Simulation summary

Ti2Nb3N5 [P-6m2] by GGA-PBEsol -> E_form -1.4 eV atom⁻¹
orthorhombic PtRu4Ti3 [#47] by GGA-PBEsol -> E_form -0.5 eV atom⁻¹